First-principles data

luzonite-type InGa₃As₄ (210) surface
functional: r²SCAN+rVV10
surface energy σ: 1.0 J m-2

Cs2NiAs2 [Pmma]
functional: DFT (r2SCAN)
magnetic moment: 0.0 μB/atom